First-principles data

AuMg, thin film exposing the (110) face, about 9 Å thick, with silver in place of the outermost gold by PBE → work function 3.77 eV
rock-salt titanium mononitride (space group Fm-3m, No. 225) by PBE → ΔHf -1.74 eV atom⁻¹ [experiment: formation enthalpy = -334.4 kJ/mol (298 K)]
HfAl3 (hafnium trialuminide) (space group C2/m, No. 12), neutral aluminum-on-hafnium antisite defect, Hf-rich limit, 32-atom supercell by r²SCAN → E_f 3.04 eV
MnTe2 (manganese ditelluride) (space group Pa-3, No. 205), (001) slab, 12.6 Å thick layer by PBEsol → net spin moment 0.69 μB/atom